Computed values

We ran r²SCAN on r²SCAN+rVV10 geometries on a self-supporting (001)-cut sheet of tetragonal anatase (I41/amd) TiO2 made up of 6 layers of cations (2×2 cell, with 3 NH3 taken up on each face per 57 Å² cell) (remark: not checked against measurements) and found that its surface energy γ (mean of both faces, relative to the crystal and free NH3 at 0 K) is 0.5 J/m2 and its E_ads per NH3 on the clean slab (negative if exothermic) is -0.843 eV. When a free-standing (-101) slab of monoclinic (P21/c) Hf0.5Zr0.5O2 with 12 cation layers (Hf and Zr in alternate planes, bare) is calculated with LDA on r²SCAN+rVV10 geometries (remark: not checked against measurements), the surface energy γ (mean of both faces) is 1.6 J/m2, the E − E(bulk monoclinic P21/c) is 296.6 meV per cation and the magnitude of the vacuum-level step across the film is 0.01 eV.